Formula  Symmetry  System  Method  Remark  Energy of formation [eV]
tetragonal PtPdSn4  P4/mmm  neutral tin vacancy defect, 24-atom cell, from the pure elements  DFT-r2SCAN  -  0.77
trigonal Zr6CoSi2  P31m  neutral oxygen interstitial, 27-atom cell, from the pure elements  DFT-PBEsol  -  -3.82
orthorhombic NbPtB  Cmcm  neutral niobium vacancy defect, 30-atom cell, from the pure elements  r²SCAN+rVV10  doubtful: it includes the strain energy of another functional's geometry  4.29
hexagonal Ta4SnC2As  P-6m2  neutral tin-on-arsenic antisite defect, 32-atom cell, from the pure elements  optB88-vdW  doubtful: it includes the strain energy of another functional's geometry  2.38
Pb6S4SeTe  Cm  neutral Pb vacancy (next to 5 S), 36-atom cell, from the pure elements  PET-OMat-S (machine-learned potential)  doubtful: it includes the strain energy of another functional's geometry  1.94
tetragonal FePd2Ni5  I4/mmm  neutral palladium vacancy defect, 32-atom cell, from the pure elements  optPBE-vdW  doubtful: it includes the strain energy of another functional's geometry  0.84
tetragonal TiAu2Sn  P4/mmm  neutral titanium vacancy defect, 32-atom cell, from the pure elements  DFT-PBEsol  -  1.23
HgZn4S2Te3  R3m  neutral S vacancy (site 2 of 2), 40-atom cell, from the pure elements  DFT-HSE06  doubtful: it includes the strain energy of another functional's geometry  3.72
Hf3Co3Ga  Cmcm  neutral Hf-on-Ga antisite, 42-atom cell, from the pure elements  DFT-PBEsol  -  1.30
cubic MgGa3  Pm-3m  neutral gallium vacancy defect, 32-atom cell, Ga-rich  DFT-HSE06  doubtful: it includes the strain energy of another functional's geometry  0.35
monoclinic TiVWSi6  P2  neutral tungsten vacancy defect, 36-atom cell, from the pure elements  PET-OMAD-S (machine-learned potential)  -  3.16
tetragonal ordered CaIr2Ga1.5Al0.5  P-4m2  neutral gallium vacancy defect (4-fold site), 30-atom cell, from the pure elements  DFT-r2SCAN  -  2.41
In4Ga2P3Sb3  C2  neutral P-on-In antisite (site 2 of 2), 24-atom cell, from the pure elements  DFT-PBEsol  doubtful: it relaxed to a cell whose proportions differ from the given one's by over 8%  1.75
trigonal Ga3AlNP3  P3m1  neutral gallium-on-aluminum antisite defect, 32-atom cell, from the pure elements  DFT-HSE06  doubtful: it includes the strain energy of another functional's geometry  0.46
SnSi7Ge8  Pmm2  neutral Si vacancy (site 1 of 5), 32-atom cell, from the pure elements  DFT-HSE06  doubtful: it includes the strain energy of another functional's geometry  2.08
trigonal Nb3WAl2C2  P3m1  neutral nitrogen interstitial, 32-atom cell, from the pure elements  DFT-PBEsol  -  -1.33
orthorhombic Y2Ge3  Immm  neutral yttrium self-interstitial, 25-atom cell, Y-rich  DFT-PBEsol  -  1.50
orthorhombic RbKAgP  Amm2  neutral phosphorus-on-silver antisite defect, 32-atom cell, from the pure elements  DFT-r2SCAN  -  0.75
YBr3  -  neutral Br vacancy in a sheet, 32-atom cell, Br-rich  DFT-HSE06  doubtful: it includes the strain energy of another functional's geometry  4.53
monoclinic Sr6AgIn  C2/m  neutral indium-on-strontium antisite defect (13-fold site), 32-atom cell, from the pure elements  DFT-PBEsol  -  0.31
monoclinic ordered HfSe1.5Te0.5  P2/m  neutral selenium vacancy defect (site 3 of 3), 24-atom cell, from the pure elements  r²SCAN+D3(BJ)-ATM  -  4.29
tetragonal Ba3Ta2O7  I4/mmm  neutral carbon interstitial, 24-atom cell, from the pure elements  DFT-PBEsol  -  2.43
trigonal KAg3CdC6N6  P312  neutral cadmium self-interstitial, 34-atom cell, from the pure elements  DFT-HSE06  -  1.32
Sc6Al2N  Fm-3m  neutral H interstitial, 36-atom cell, from the pure elements  optB88-vdW  doubtful: it includes the strain energy of another functional's geometry  -0.81
orthorhombic Ga2NAs  Pmc2_1  neutral gallium vacancy defect (site 2 of 2), 32-atom cell, from the pure elements  DFT-PBEsol  -  2.45
tetragonal WRu5Si4  P4/mmm  neutral ruthenium-on-tungsten antisite defect, 40-atom cell, from the pure elements  PET-OMAD-S (machine-learned potential)  -  0.24
monoclinic Mg11YCu  C2/m  neutral copper-on-magnesium antisite defect (next to 1 Cu, 12 Mg and 1 Y), 52-atom cell, from the pure elements  DFT-HSE06  doubtful: it includes the strain energy of another functional's geometry  0.38
orthorhombic ordered NbW1.5Mo0.5C3  Pmm2  neutral tungsten vacancy defect (site 3 of 3), 48-atom cell, from the pure elements  DFT-r2SCAN  -  5.47
rhombohedral YAlCO  R-3m  neutral aluminum-on-yttrium antisite defect (next to 6 O), 32-atom cell, from the pure elements  PET-OMat-S (machine-learned potential)  -  2.49
triclinic Ge3Sb2Se3Te3  P1  neutral oxygen interstitial, 33-atom cell, from the pure elements  optB86b-vdW  doubtful: it includes the strain energy of another functional's geometry  -0.96
tetragonal ordered In0.5Ga0.5As  I-42m  neutral gallium vacancy defect (site 2 of 2), 32-atom cell, from the pure elements  DFT-HSE06  doubtful: it includes the strain energy of another functional's geometry  4.21
orthorhombic AgCu2GaS4  Pmn2_1  neutral copper vacancy defect, 32-atom cell, from the pure elements  optB88-vdW  doubtful: it includes the strain energy of another functional's geometry  1.81